{"compound": "Al1 Hf1 Ir2 Sr1", "space_group": "No. 119", "system": "neutral vacancy on the Hf sublattice, 25-atom cell", "method": "GGA-PBEsol", "N(E) within ~0.4 eV of E_F [states/eV per atom]": 0.466}